First-principles data

| compound | space group | system | theory | result |
|---|---|---|---|---|
| In2Ga3P3Sb2 | R3m | - | PET-OMAD-S (machine-learned potential) | bulk modulus 57 GPa |
| NbMnGa | P63/mmc | - | LDA | Poisson's ratio (Hill average) 0.321; longitudinal speed of sound in a polycrystal 5.713 km/s; transverse speed of sound in a polycrystal 2.936 km/s; elastic Debye temperature 407.5 K |
| Cs2NaFeClF5 | I4mm | - | r2SCAN | largest spin moment on one atom 4.223 μB |
| Sc₄PdPt₂Ga | R-3m | +0.75% uniaxial strain along [0001] | r2SCAN | density of states within about 0.2 eV of the Fermi level 0.517 states/eV per atom; energy relative to the unstrained cell 0.435 meV/atom; uniaxial stress, positive in tension 1.087 GPa |